The etch step (*O)SiF3 + *Si-F → *O-*Si + SiF4(g) (SiF4 leaving, with a neighbour's F; once the site has reacted with 1 HF) on fluorine-terminated (0001) surface of α-quartz SiO$_{2}$ (9.7 F atoms per nm²) (1.44 nm² cell) was studied in HSE06-D3(BJ)//r2SCAN+rVV10 (remark: r2SCAN+rVV10 missed its lab check on barriers), where its activation energy barrier equals 3.04 eV and its transition-state energy relative to the adsorbed products equals 0.77 eV.